rocksalt ScS in Fm-3m
functional: PBE
density of states within about 0.2 eV of the Fermi level: 0.543 states/eV per atom
mean Fermi velocity: 7.135 10⁵ m/s

TaNb3As2P2 in Cm, +1.6% axial strain in the [100] direction
functional: PET-OMat-S (machine-learned potential)
volume: 17.1 Å³ per atom

ordered Mg0.5Zn0.5O in P3m1
functional: PBEsol
energy relative to the Pm structure: -1.38 meV/atom

Fe7CoNi6 in P4/mmm, +2.4% axial strain in the [001] direction
functional: LDA (VWN)
net moment: 1.53 μB per atom

příbramite (CuSbSe2), -1.5% equibiaxial strain in (001)
functional: HSE06
computed band gap: 1.21 eV
measured: unstrained CuSbSe2 (Pnma): band gap 1.09 eV

TaCrN2 in P3m1, FM state
functional: LDA
remark: doubtful: it includes the strain energy of another functional's geometry
energy of formation: -0.92 eV per atom

Ge3Si3N8 in Imm2, +1.5% biaxial strain in the (100) plane
functional: PBE
mean electron mass: 0.39 electron masses

HfGeZrTiO8 in I-4, +1.6% equibiaxial strain in (001)
functional: PBEsol
computed band gap: 3.11 eV

HfSnS4 in Pc
functional: HSE06
computed band gap: 1.01 eV

Al4Sb3P in Amm2, Ima2 order
functional: PBEsol
density: 3.891 g/cm³
mean distance to the nearest neighbour: 2.528 Å
lattice constant a: 4.232 Å
lattice constant b: 8.481 Å
lattice constant c: 11.99 Å

In3GaSe4, sheet, +2% biaxial strain in its plane
functional: HSE06@PBE
electron affinity: 4.21 eV

cubic perovskite YAlO3 in Pm-3m
functional: PBEsol
mean electron mass: 0.45 electron masses